Formula & Method & Titanium-iodine distance in the activated complex (bond being broken) [Å] & Modulus of the imaginary harmonic frequency of the transition structure on a rigid slab [cm⁻¹] & Total net Bader charge of the adsorbed species in the TS geometry [e] & ZPVE correction to the forward barrier height [eV] \\
\hline
surface reaction TiI₂_ads → TiI_ads + I_ads on Ti₅Si₃(0001), Si/Ti termination & rev-vdW-DF2 & 2.92 & 15 & -0.02 & 0.00 \\